{"compound": "GaAl₂PAs₂", "space_group": "P3m1", "system": "ε_biax = +2.25% in the (0001) plane, all other strains zero", "method": "DFT-PBE", "calculated band-gap energy [eV]": 0.76}
{"compound": "ScRe₆Sn₆", "space_group": "P6/mmm", "method": "DFT-PBEsol", "calculated band-gap energy [eV]": 0.00}